crystal & system & theory & remark & non-dissociative adsorption energy (negative if bound) [eV] \\
\hline
pristine NiAl(110) & (cyclopentadienyl)tris(dimethylamido)hafnium adsorbed, surface cell area 0.92 nm² & RPBE//r2SCAN+rVV10 & not checked against measurements; crowded by its periodic images & 1.38 \\
bare Mo(110) & MoO2Cl2 adsorbed on a full inhibitor layer of hexanethiol (bound by HexSH → C6H13S* + ½ H2; 5.9 per nm²), 1.54 nm² cell & r2SCAN+rVV10 & not checked against measurements; it binds more strongly between the inhibitors & -0.69 \\
bare W(110) & H2 adsorbed on a full inhibitor layer of C6H6 (bound by C6H6 → C6H5* + ½ H2; 2.7 per nm²), 1.48 nm² cell & r2SCAN+rVV10 & this method missed its lab check on layers' densities and losses & -0.08 \\
non-crystalline HfO$_{2}$ with 6.7 surface OH groups per square nanometer & (cyclopentadienyl)tris(dimethylamido)hafnium adsorbed on a full inhibitor layer of octylphosphonic acid (bound by OctPO3H2 + OH* → PC8H17O3* + H* + H2O; 5.0 per nm²), less one molecule per cell,, surface cell area 1.19 nm² & ωB97M-V//r2SCAN+rVV10 & not checked against measurements; one patch of a glass that a learned potential made; the reference layer relaxed to a lower form & -0.88 \\
non-crystalline SiO$_{2}$ with 4.1 surface OH groups per square nanometer & bis(ethylcyclopentadienyl)ruthenium adsorbed on a full inhibitor layer of phenol (bound by phenol + OH* → C6H5O* + H2O; 4.1 per nm²), surface cell area 1.45 nm² & r2SCAN+rVV10 & not checked against measurements; one patch of a glass that a learned potential made; the slab has a lower form & -0.91 \\
Ru (0001), bare & (cyclopentadienyl)tris(dimethylamido)hafnium adsorbed on a full inhibitor layer of benzenethiol (bound by PhSH → C6H5S* + ½ H2; 1.9 per nm²), surface cell area 1.57 nm² & r2SCAN+rVV10 & not checked against measurements & -0.92 \\
disordered RuO2 layer on Ru(0001), with 3.8 OH per nm² (a model of ruthenium's native oxide) & bis(ethylcyclopentadienyl)ruthenium adsorbed on a full inhibitor layer of pyridine (bound by pyridine → pyridine*; 1.9 per nm²), 1.57 nm² cell & r2SCAN+rVV10 & not checked against measurements; one patch of a glass that a learned potential made; the reference layer relaxed to a lower form & -1.17 \\
β-Si$_{3}$N$_{4}$(0001) surface with 6.0 Cl atoms and 6.0 NH groups per nm² & tetrakis(ethylmethylamido)hafnium adsorbed, surface cell area 1.50 nm² & r2SCAN+rVV10 & not checked against measurements & -0.67 \\
rutile SnO$_{2}$(110) bearing 4.7 on-top (terminal) OH and 4.7 bridging OH per square nanometre & tetrakis(dimethylamido)hafnium adsorbed, surface cell area 1.29 nm² & r2SCAN+rVV10 & not checked against measurements; a lower, reacted state exists; an electron probably moves on adsorption; sensitive to the slab's thickness & -1.23 \\
bare TiN(100) & H2 adsorbed on a full inhibitor layer of 1,3-dimethylimidazol-2-ylidene (bound by IMe → C5H7N2* + ½ H2; 3.4 per nm²), 1.78 nm² cell & RPBE//r2SCAN+rVV10 & r2SCAN+rVV10 missed its lab check on layers' densities and losses & 0.03 \\
Ir (111), bare & bis(ethylcyclopentadienyl)ruthenium adsorbed, surface cell area 1.02 nm² & RPBE//r2SCAN+rVV10 & not checked against measurements; crowded by its periodic images; the adsorbed molecule has a nearly broken bond & 0.59 \\
bare Co(0001) & MoCl5 adsorbed on a full inhibitor layer of butanethiol (bound by BuSH → C4H9S* + ½ H2; 6.1 per nm²), 1.47 nm² cell & r2SCAN+rVV10 & not checked against measurements; the adsorbed precursor is ionized, so this holds only at about one per cell & -1.23 \\
amorphous TiO2 with 4.1 OH per nm² & TiCl4 adsorbed on a full inhibitor layer of acetylacetone (enol) (bound by Hacac + OH* → C5H7O2* + H2O; 2.0 per nm²), less one molecule per cell,, 1.46 nm² cell & optB88-vdW//r2SCAN+rVV10 & not checked against measurements; a better pose may have been missed; one patch of a glass that a learned potential made & -0.97 \\
H-covered Si$_{0.5}$Ge$_{0.5}$(100)-(2×1) in which both atoms of every dimer carry one H each & tricarbonyl(2,3-dimethylbutadiene)ruthenium adsorbed, surface cell area 1.22 nm² & rev-vdW-DF2//r2SCAN+rVV10 & not checked against measurements; one random arrangement of the alloy & -0.51 \\
bare TiC(100) & (cyclopentadienyl)tris(dimethylamido)hafnium adsorbed, 1.21 nm² cell & RPBE//r2SCAN+rVV10 & not checked against measurements & 1.77 \\
AlN(0001), with NH2 on three in four of the top Al atoms and NH3 on the rest, carrying the product of Ru(chd)(CO)3 → Ru(chd)(CO)2* + CO & H2 adsorbed, surface cell area 1.00 nm² & r2SCAN+rVV10 & not checked against measurements; the polar slab has an unscreened field & -0.39 \\
θ-TaN(0001), with a full layer of NH in the places of the next N & aniline adsorbed, 0.89 nm² cell & RPBE//r2SCAN+rVV10 & not checked against measurements; a structure isn't fully relaxed; its electronic state is in doubt & 0.34 \\
bare Cu(111) & HfCl4 adsorbed on a full inhibitor layer of phenylphosphonic acid (bound by PhPO3H2 → PC6H6O3* + ½ H2; 4.7 per nm²), 1.48 nm² cell & r2SCAN+rVV10 & not checked against measurements & -0.44 \\
Co native oxide surface model: wurtzite CoO(0001), 5.7 OH/nm², all bridging & tetrakis(dimethylamido)hafnium adsorbed on a full inhibitor layer of (dimethylamino)trimethylsilane (bound by SiMe3(NMe2) + H* → SiC3H9* + C2H7N; 2.8 per nm²), less one molecule per cell,, surface cell area 1.40 nm² & optB88-vdW//r2SCAN+rVV10 & not checked against measurements; this method nearly closes the oxide's gap & -0.67 \\
amorphous WO3 with 4.1 OH per nm² (a model of tungsten's native oxide), carrying the product of Mo(C6H6)2 → Mo(C6H6)* + C6H6 & H2 adsorbed, surface cell area 1.46 nm² & rev-vdW-DF2//r2SCAN+rVV10 & not checked against measurements; one patch of a glass that a learned potential made; the precursor's own reaction is doubtful & -0.10 \\
amorphous Al2O3 with 7.2 OH per nm², carrying the product of O-H* + MoO2Br2 → O-MoO2Br* + HBr & H2 adsorbed, 1.11 nm² cell & optB88-vdW//r2SCAN+rVV10 & not checked against measurements; one patch of a glass that a learned potential made; the slab has a lower form & -0.13 \\
Si(100)-(2×1), with one H on each dimer atom, carrying the product of Si-H* + Ru(EtCp)(dmpd) → Si-Ru(EtCp)* + Hdmpd & H2 adsorbed, surface cell area 1.18 nm² & HSE06-D3(BJ)//r2SCAN+rVV10 & not checked against measurements; the reference surface relaxed to a lower form & -0.29 \\
hydroxylated monoclinic ZrO$_{2}$ ($\bar{1}$11) surface with a bridging OH density of 4.5 nm⁻² & tetrakis(dimethylamido)zirconium adsorbed on a full inhibitor layer of acetic acid (bound by AcOH + OH* → C2H3O2* + H2O; 4.5 per nm²), surface cell area 1.33 nm² & rev-vdW-DF2//r2SCAN+rVV10 & not checked against measurements & -0.81 \\
OH-passivated 4H-SiC(0001) (one Si–OH bond per topmost Si) & tetrakis(ethylmethylamido)hafnium adsorbed, surface cell area 1.80 nm² & HSE06-D3(BJ)//r2SCAN+rVV10 & not checked against measurements; on the hexagonally stacked one of this polytype's two terraces & -0.85 \\
bare Rh(111) & MoO2Cl2 adsorbed on a full inhibitor layer of butanethiol (bound by BuSH → C4H9S* + ½ H2; 7.0 per nm²), 0.99 nm² cell & optB88-vdW//r2SCAN+rVV10 & not checked against measurements; its electronic state is in doubt; r2SCAN+rVV10's magnetism here may be an artefact & -0.58 \\